Simulation summary

| Crystal | Symmetry | Case | Method | Remark | Result |
|---|---|---|---|---|---|
| ScAl2CNO | R-3m | +3% uniaxial strain along [11-20] | HSE06 | - | computed band gap 0.95 eV |
| Cu2GeNiS4 | I-4 | - | r²SCAN | - | volume 17.5 Å³ per atom |
| AgHfNi | I4mm | - | LAK | - | formation energy -0.09 eV per atom |
| GaZr2 | P6_3/mmc | - | MACE-MPA-0 (machine-learned potential) | without LO-TO splitting | highest zone-center phonon 185 cm⁻¹ |